Relaxed structures from a DFT study of interstitial Mo in GaN (P63mc)

They can include metastable forms, forms that only their symmetry keeps from distorting, and reference structures, such as a clean host or a free molecule. Many lattices were held, and may come from another functional. Learned potentials proposed many of the starting structures, and made any amorphous part.

A supercell with the defect (78 Ga, 1 Mo and 78 N atoms, charge +4), relaxed in r2SCAN:
157
Lattice="11.1438 -2.7574 5.1846 -1.592 -8.2721 10.3692 6.3679 -5.5148 -10.3692" pbc="T T T"
N 7.955 -6.444 -8.414
Ga 6.358 -7.357 -7.776
N 4.653 -4.651 -5.878
N 12.738 -7.366 -5.823
N 6.361 -7.346 -5.821
N 9.534 -7.321 -5.825
Ga 6.376 -9.194 -5.177
Ga 9.536 -9.174 -5.181
Ga 4.745 -6.48 -5.195
Ga 7.941 -6.451 -5.168
Ga 11.153 -6.465 -5.193
N 3.196 -3.672 -3.253
N 6.478 -3.644 -3.319
N 6.371 -9.22 -3.224
N 9.548 -9.203 -3.227
N 12.732 -9.202 -3.24
N 15.912 -9.209 -3.241
N 7.943 -6.501 -3.225
N 4.784 -6.437 -3.245
N 11.122 -6.431 -3.244
Ga 15.851 -7.377 -2.653
Ga 4.776 -10.116 -2.58
Ga 7.962 -10.12 -2.572
Ga 11.145 -10.11 -2.601
Ga 14.318 -10.115 -2.598
Ga 6.33 -7.413 -2.583
Ga 9.56 -7.384 -2.577
Ga 12.723 -7.372 -2.603
Ga 4.726 -4.626 -2.604
Ga 7.788 -4.828 -2.406
N 11.145 -10.112 -0.655
N 14.308 -10.135 -0.65
N 12.698 -7.361 -0.654
N 3.176 -7.346 -0.65
N 4.79 -4.584 -0.674
N 3.177 -1.849 -0.65
N 6.376 -12.865 -0.586
N 4.774 -10.104 -0.628
N 7.96 -10.119 -0.594
N 9.544 -7.356 -0.634
N 6.361 -7.35 -0.634
N 7.949 -4.613 -0.564
N 11.15 -4.599 -0.618
Ga 7.972 -11.956 0.003
Ga 14.334 -11.963 -0.005
Ga 4.755 -11.941 -0.018
Ga 11.176 -11.942 -0.045
Ga 3.187 -9.177 -0.001
Ga 6.352 -9.187 -0.009
Ga 9.569 -9.194 -0.008
Ga 12.732 -9.196 -0.007
Ga 7.96 -6.479 0.047
Ga 4.761 -6.427 -0.014
Ga 11.13 -6.447 0.02
Ga 14.254 -6.43 -0.016
Ga 3.178 -3.682 -0.005
Ga 6.347 -3.676 0.043
Ga 9.567 -3.685 0.026
Ga 1.587 -0.94 -0.01
N 11.218 -11.93 1.897
N 14.349 -11.949 1.942
N 12.739 -9.187 1.944
N 1.591 -6.429 1.947
N 4.753 -6.409 1.933
N 3.18 -3.672 1.944
N 4.728 -11.938 1.958
N 3.171 -9.177 1.955
N 6.337 -9.158 1.964
N 9.569 -9.179 1.956
N 7.974 -6.438 1.971
N 11.153 -6.43 1.96
N 6.37 -3.693 1.966
N 9.554 -3.677 1.957
N 7.986 -11.958 2.115
Ga 9.739 -12.971 2.439
Ga 6.272 -12.903 2.49
Ga 7.951 -10.003 2.499
Ga 6.346 -7.287 2.547
Ga 12.78 -12.864 2.6
Ga 4.746 -10.094 2.565
Ga 11.159 -10.109 2.586
Ga 14.318 -10.115 2.586
Ga 12.736 -7.358 2.594
Ga 3.176 -7.338 2.588
Ga 9.57 -7.338 2.606
Ga 1.598 -4.593 2.594
Ga 4.761 -4.582 2.596
Ga 7.969 -4.594 2.598
Ga 11.145 -4.593 2.599
Ga 6.383 -1.87 2.607
Ga 3.181 -1.848 2.59
Ga 8.122 -12.041 4.243
N 9.707 -12.953 4.419
N 12.756 -12.86 4.545
N 1.585 -10.109 4.542
N 11.119 -10.114 4.541
N 12.738 -7.357 4.539
N 3.181 -7.347 4.544
N 6.349 -7.222 4.503
N 1.593 -4.591 4.547
N 4.758 -4.56 4.545
N 7.967 -4.582 4.541
N 11.142 -4.599 4.545
N 14.322 -15.624 4.552
N 6.314 -12.821 4.585
N 4.776 -10.112 4.553
N 7.896 -10.084 4.587
N 9.55 -7.357 4.553
Ga 4.554 -11.99 5.04
Ga 6.291 -8.984 5.041
Ga 12.726 -14.701 5.17
Ga 11.181 -11.942 5.18
Ga 3.149 -9.169 5.19
Ga 9.567 -9.171 5.204
Ga 12.731 -9.188 5.181
Ga 1.592 -6.423 5.197
Ga 4.73 -6.374 5.182
Ga 7.988 -6.396 5.176
Ga 11.155 -6.433 5.182
Ga 6.371 -3.682 5.18
Ga 9.555 -3.676 5.177
Mo 6.825 -11.293 6.165
N 12.699 -14.694 7.121
N 11.132 -11.937 7.131
N 6.393 -9.309 7.054
N 3.174 -9.188 7.142
N 9.603 -9.153 7.147
N 4.776 -6.458 7.133
N 7.97 -6.451 7.124
N 11.164 -6.42 7.132
N 1.594 -6.436 7.156
N 7.965 -11.954 7.319
Ga 9.668 -12.937 7.839
Ga 12.739 -12.866 7.772
Ga 1.573 -10.113 7.776
Ga 4.717 -10.081 7.825
Ga 11.178 -10.104 7.8
Ga 0.01 -7.353 7.81
Ga 3.173 -7.347 7.792
Ga 6.377 -7.311 7.759
Ga 9.593 -7.299 7.789
Ga 8.078 -9.848 7.972
N 4.79 -10.125 9.733
N 11.147 -10.108 9.745
N 6.382 -7.388 9.689
N 9.562 -7.356 9.734
N 7.973 -10.091 9.815
N 3.19 -7.362 9.76
Ga 3.172 -9.223 10.344
Ga 11.149 -11.936 10.395
Ga 6.351 -9.187 10.416
Ga 9.598 -9.17 10.436
N 11.143 -11.941 12.338
N 3.196 -9.259 12.28
N 6.366 -9.191 12.343
N 9.562 -9.198 12.365
Ga 7.961 -10.117 12.973
